Formula; Symmetry; Case; Method; Remark; Formation energy [eV]
orthorhombic lithium magnesium nitride; -; neutral vacant nitrogen site, 24-site supercell, all Δμ = 0 relative to the elemental phases; PBEsol+D3(BJ); doubtful: it includes the strain energy of another functional's geometry; 4.98
InPS4; #82; neutral hydrogen interstitial, 30-site supercell, all Δμ = 0 relative to the elemental phases; GGA-PBEsol; -; 1.36
ordered Si0.75Ge0.25; #44; neutral interstitial silicon, Si-rich environment, 32 atoms per supercell; PET-MAD-S 1.6 (machine-learned potential); -; 3.68
Ga3Al3PSb5; #156; neutral vacant aluminum site (site 2 of 3), 36-site supercell, all Δμ = 0 relative to the elemental phases; DFT-LDA; doubtful; 1.87
Ti4MoN5; C2/m; neutral Ti vacancy (site 2 of 2), 30-atom cell, from the pure elements; MACE-MPA-0 (machine-learned potential); -; 3.29
Na2Li2Ba3SrH12; #115; neutral vacant lithium site, 40-site supercell, all Δμ = 0 relative to the elemental phases; GGA-PBE; -; 3.62
Li16Nb2N8O; R-3; neutral Li vacancy (next to 5 Li and 4 N), 27-atom cell, from the pure elements; GGA-PBE; -; 2.62
HAlSe2; #62; neutral vacant selenium site (3-fold site), 32-site supercell, all Δμ = 0 relative to the elemental phases; r2SCAN meta-GGA; doubtful: it includes the strain energy of another functional's geometry; 1.07
Ag3In2BiO6; #12; neutral vacant oxygen site (site 2 of 2), 36-site supercell, all Δμ = 0 relative to the elemental phases; SevenNet-l3i5 (machine-learned potential); -; 2.94
Ti2SnN3Br; #123; neutral vacant nitrogen site (5-fold site), 28-site supercell, all Δμ = 0 relative to the elemental phases; GGA-PBEsol; -; 1.69
BaMg4Si3; P4/mmm; neutral H interstitial, 32-atom cell, from the pure elements; vdW-DF; doubtful: it includes the strain energy of another functional's geometry; 0.61
ZrGe3O8; Pmmm; neutral Ge vacancy (site 3 of 3), 36-atom cell, from the pure elements; MACE-MPA-0+D3(BJ) (machine-learned potential); doubtful; 10.24